Relaxed structures from a DFT study of the aqueous cleavage of the Ge-Ge bond of Ge(OH)F2-GeH3 (a cluster model of germanium) by water; 3 further explicit waters

They can include metastable forms and fragments. Learned potentials proposed many of the starting structures.

The reactants' complex (2 F, 2 Ge, 12 H and 5 O atoms, singlet), relaxed in B3LYP-D4 in a continuum of water:
21
pbc="F F F"
O -1.705 -0.397 -0.066
Ge -0.922 -0.376 1.527
F -0.628 1.366 1.83
F -2.323 -0.56 2.611
Ge 1.004 -1.784 2.079
O -0.095 -1.646 -1.774
O 2.01 -0.007 -1.253
O 0.804 2.342 -0.503
O -1.701 1.919 -1.596
H -1.154 -0.903 -0.737
H 2.233 -0.927 1.766
H 0.863 -2.107 3.568
H 0.881 -3.013 1.177
H 0.706 -1.072 -1.641
H -0.343 -1.528 -2.703
H 1.604 0.849 -0.962
H 2.465 -0.345 -0.467
H -0.069 2.291 -0.962
H 0.567 2.205 0.43
H -2.368 2.56 -1.305
H -1.829 1.133 -1.016

The products' complex (2 F, 2 Ge, 12 H and 5 O atoms, singlet), relaxed in B3LYP-D4 in a continuum of water:
21
pbc="F F F"
O 3.03 1.755 -1.266
Ge 1.61 0.932 -0.545
F 1.312 2.392 0.515
F 1.861 -0.556 -1.633
Ge -1.456 -2.405 -0.667
O -0.586 0.053 2.33
O 1.738 -0.089 0.943
O -1.874 1.164 0.512
O -0.058 1.163 -1.25
H -0.255 0.457 -1.889
H -2.62 -1.964 0.235
H -1.675 -3.864 -1.107
H -0.132 -2.297 0.105
H 3.435 1.184 -1.937
H 0.315 -0.019 1.913
H -1.405 -1.503 -1.913
H 1.875 -1.019 0.695
H -1.366 0.721 1.34
H -2.113 2.077 0.752
H -1.168 1.209 -0.253
H -0.471 0.609 3.117

An intermediate (2 F, 2 Ge, 12 H and 5 O atoms, singlet), relaxed in B3LYP-D4 in a continuum of water:
21
pbc="F F F"
O -0.238 -1.128 -1.5
Ge 0.848 -0.951 -0.041
F 2.369 -1.077 -1.181
F -0.754 -0.631 0.98
Ge 1.482 -2.769 1.448
O -2.12 1.554 1.563
O -1.554 1.133 -2.223
O -0.583 2.468 -0.281
O 1.281 0.811 0.276
H 0.309 -1.378 -2.263
H 2.854 -3.333 1.048
H 0.403 -3.86 1.342
H 1.525 -2.218 2.883
H -1.663 0.681 1.474
H -1.935 1.859 2.465
H -1.249 1.396 -3.105
H -1.093 0.274 -2.023
H -1.239 2.262 0.477
H 0.227 1.868 -0.062
H -0.995 2.024 -1.118
H 2.125 1.016 -0.16

The products' complex (2 F, 2 Ge, 12 H and 5 O atoms, singlet), relaxed in B3LYP-D4 in a continuum of water:
21
pbc="F F F"
O 0.31 -1.085 -0.761
Ge 0.319 -1.279 1.015
F -0.039 0.182 1.954
F -1.419 -1.816 1.104
Ge -3.161 0.592 -0.885
O 0.594 1.545 -1.658
O 2.219 -0.682 0.927
O 2.579 1.727 0.159
O 0.95 -2.692 1.892
H -0.561 -1.336 -1.116
H -2.542 -0.506 -1.768
H -4.114 -0.048 0.139
H -3.95 1.571 -1.775
H 0.439 0.61 -1.391
H 1.884 1.802 -0.549
H 2.395 0.291 0.627
H 2.709 -0.82 1.756
H 3.429 1.855 -0.29
H -2.048 1.355 -0.149
H -0.214 2.01 -1.388
H 0.221 -3.277 2.158

An intermediate (2 F, 2 Ge, 12 H and 5 O atoms, singlet), relaxed in B3LYP-D4 in a continuum of water:
21
pbc="F F F"
O -1.415 -1.066 -1.81
Ge 0.303 -1.09 -2.087
F 0.642 -2.596 -2.91
F 0.747 0.098 -3.298
Ge 0.227 -1.827 2.038
O -1.947 0.474 0.322
O 1.981 1.604 -0.169
O -0.265 2.574 0.072
O 1.413 -0.858 -0.751
H -1.662 -0.489 -1.032
H -0.322 -3.276 2.389
H -1.137 -1.061 2.394
H 0.924 -1.546 3.438
H -1.675 -0.067 1.096
H -2.879 0.701 0.475
H 2.44 2.03 -0.915
H 1.825 0.63 -0.42
H -0.913 1.828 0.191
H -0.332 3.118 0.874
H 0.994 2.061 -0.058
H 1.05 -1.242 0.162

An intermediate (2 F, 2 Ge, 12 H and 5 O atoms, singlet), relaxed in B3LYP-D4 in a continuum of water:
21
pbc="F F F"
O -0.945 -0.725 -1.081
Ge 0.681 -1.413 -0.673
F 0.325 -2.975 -1.619
F 1.857 -0.913 -1.933
Ge 1.4 -2.413 1.433
O -0.604 1.279 2.023
O -1.972 1.668 -0.34
O 0.406 2.618 -1.387
O 1.133 0.508 0.119
H -1.474 -1.381 -1.564
H 0.698 -1.647 2.561
H 2.923 -2.239 1.51
H 1.002 -3.894 1.419
H -0.974 0.541 2.532
H -1.274 1.476 1.329
H -2.906 1.791 -0.566
H -1.724 0.761 -0.65
H -0.537 2.463 -1.149
H 0.976 1.259 -0.52
H 0.447 2.503 -2.349
H 0.559 0.733 0.905
